DFT results

At the HSE06 on r2SCAN+rVV10 geometries level, Sn-substituted Pca2₁ HfO$_2$, 6.25% of cation sites ((111) film at 0% biaxial strain, one quasi-random Hf30Sn2O64 cell, lowest unconstrained path found for polarization reversal in 32 formula units) (remark: not checked against measurements) shows a switching barrier of 54.6 meV per formula unit.
At the r2SCAN+rVV10 level, wz-AlN:Zn,Ti with 16.7% Zn and 16.7% Ti as percentages of all cation sites ((0001) film at +3% biaxial strain, one quasi-random Al32Zn8Ti8N48 cell, lowest unconstrained path found for polarization reversal in 48 formula units) (remark: not checked against measurements) shows a switching barrier of 66.6 meV per formula unit.